Simulation summary

HSE06-D3(BJ)//r2SCAN+rVV10 run on clean a-HfO₂, ligand transfer O* + CCl4 → O-CCl3* + Cl*, which hands Cl to a top Hf atom (originally bonded to 5 O), 1.19 nm² surface cell (remark: not checked against measurements; a lower path may exist; one patch of a glass that a learned potential made) finished: barrier height measured from the adsorbed state = 0.86 eV, transition-state energy relative to the separated reactants = -0.12 eV, Eb,rev = 2.10 eV, largest cumulative energy rise between any state and a later one on the reaction pathway = 0.86 eV